Computed values

* Zr2Si in I4/mcm, No. 140, (100)-oriented surface, t_film = 13.1 Å: DFT (LDA) E_vac − EF 3.13 eV
* MoHfAs2 in Imm2, No. 44, (010)-oriented surface, t_film = 7.1 Å: DFT-PBE E_vac − EF 4.39 eV
* CaLi4N2 in I4_1/amd, No. 141, (110)-oriented surface, t_film = 4.0 Å: PBE+D3 E_vac − EF 1.95 eV
* γ''-FeN, (110)-oriented surface, t_film = 8.9 Å: DFT (LDA) (remark: doubtful) E_vac − EF 5.33 eV